* Ga3NPAs in Imm2, (010) surface plane, d_slab = 7.4 Å: PBEsol work function 4.66 eV
* Y3TaPt12 in P4/mmm: AM05 density of states within about 0.4 eV of the Fermi level 0.473 states/eV per atom
* Ag2ZnIn in I4/mmm, (100) surface plane, d_slab = 4.1 Å: GAM (remark: doubtful) work function 3.78 eV
* La2CuAl6Si4 in R-3m, (10-11) surface, 3.6 Å film: PBEsol surface energy 1.23 J/m2
* CaTi2In3Ga in Fmm2: SCAN+rVV10 energy of formation -0.43 eV/atom
* Ca2Zn3In in Cm, (010) surface plane, d_slab = 9.1 Å: optPBE-vdW work function 3.76 eV
* MgPt4Pd4 in I4/mmm: MACE-MPA-0 (machine-learned potential) volume 15.5 Å³/atom
* Cs2NaVI6 in P-3m1: PBEsol density of states within about 0.4 eV of the Fermi level 0.408 states/eV per atom, spin polarisation near the Fermi level 98.48 %, largest spin moment on one atom 1.996 μB
* CsCl-type CoSi in Pm-3m, Au substituting for Co, 3.7% Au: PBEsol density of states within about 0.4 eV of the Fermi level 0.753 states/eV per atom, spin polarisation near the Fermi level -24.55 %, net spin moment of the cell 8.936 μB, largest spin moment on one atom 0.380 μB
* MoIrCo2 in P4/mmm, neutral Co vacancy, 32-atom cell: PBEsol density of states within about 0.4 eV of the Fermi level 1.012 states/eV per atom, spin polarisation near the Fermi level 0.69 %, net spin moment of the cell 2.993 μB, largest spin moment on one atom 0.415 μB
* Pt2Al3 in P-3m1, (11-20) surface plane, d_slab = 4.2 Å: vdW-DF-cx (remark: doubtful) density of states within about 0.2 eV of the Fermi level 0.451 states/eV per atom
* Co4Ni, (110) film, about 8 Å thick ({210} on the underlying cubic axes): mBEEF density of states within about 0.2 eV of the Fermi level 0.743 states/eV per atom, spin polarisation near the Fermi level -64.52 %, largest spin moment on one atom 2.077 μB
* FeGa5 in I4/mcm, In on the Ga site (2-fold site), 1 in every 20 substituted: PBEsol (remark: doubtful) change in volume per atom 2.408 %
* TiNb2Sn in F-43m, (110) surface plane, d_slab = 9.3 Å: r2SCAN surface energy 1.78 J/m2
* CuAuAg7 in P312: MACE-MPA-0 (machine-learned potential) shear modulus (Hill average) 26.41 GPa, Young's modulus (Hill average) 72.19 GPa, highest zone-centre vibration of the computed cell 142.2 cm⁻¹, energy of mixing from Au2Ag7 and Cu2Ag7 in the P-31m structure -5.689 meV/atom, Poisson's ratio (Hill average) 0.367, longitudinal speed of sound in a polycrystal 3.414 km/s
* BeGeSb2 in I-42d, (110) surface plane, d_slab = 10.3 Å: r2SCAN (remark: doubtful: the gap is so narrow that the bands may be crossed or inverted) calculated smallest direct gap 0.473 eV
* Ta3WCu4Al4 in Cm, neutral Ta vacancy defect (next to 7 Al, 5 Cu and 4 Ta), 36-atom cell, μi = μi(pure element): r2SCAN defect formation energy 3.42 eV
* Ta2NbVN4 in P-6m2, B on the N site (next to 3 Ta and 3 V), 1 in every 16 substituted: HSE06 (remark: doubtful) net spin moment of the cell 0.500 μB, largest spin moment on one atom 1.250 μB
* CsIBr2 in R-3m, (10-10) surface plane, d_slab = 3.7 Å: r2SCAN (remark: doubtful: a label or description may not fit the structure that was computed) electron affinity 3.92 eV
* HfTiN2 in R-3m, (11-20) surface plane, d_slab = 9.3 Å: BEEF-vdW calculated band gap 0.00 eV
* Mn2Co8Al5In in P2/m: HSE06 (remark: doubtful: it includes the strain energy of another functional's geometry) energy of formation -0.26 eV/atom
* NiCu6 in P-1: HSE12s volume 11.8 Å³/atom
* Na2MnSnSe4 in I-4, neutral Na vacancy defect (site 1 of 2), supercell size: 32 atoms: PBEsol net spin moment of the cell 1 μB, largest spin moment on one atom 4.145 μB
* Ta2Pt9Al in P4/mmm, Ti on the Ta site, 1 in every 4 substituted: AM05 (remark: doubtful: it includes the strain energy of another functional's geometry) substitution energy -1.27 eV
* SrGaP in Pnma, (110) surface plane, d_slab = 7.7 Å: HISS+SOC calculated band gap 0.36 eV
* Ti4Ru5Al in P4/mmm: r2SCAN lattice constant a 3.056 Å, lattice constant c 15.21 Å
* Fe6CoNi3 in P4mm, Ag on the Fe site (site 1 of 6), x_Ag = 8.33%: r2SCAN lattice constant a 2.649 Å, lattice constant c 16.79 Å, mean distance from the doped site to its 12 nearest neighbours 2.639 Å, change in volume per atom 3.600 %
* In6TeS2Se3 in P3m1, P on the S site (site 1 of 2), x_P = 25%: N12 (remark: doubtful) net spin moment of the cell 0.166 μB, largest spin moment on one atom 0.038 μB
* K2AgCoH6 in P-3m1, (11-20) surface, 8.4 Å film: HISS ionization energy 5.19 eV
* In2ZrI6 in R-3, ultrathin sheet, 1-layer: HISS ionization energy 6.13 eV
* Ni5O8 in C2/m: HSE06 (remark: not the ground state) largest spin moment on one atom 1.680 μB
* Fe3Co2 in P4/mmm, (110) surface plane, d_slab = 7.9 Å: GAM density of states within about 0.2 eV of the Fermi level 0.713 states/eV per atom, spin polarisation near the Fermi level -58.60 %, largest spin moment on one atom 3.004 μB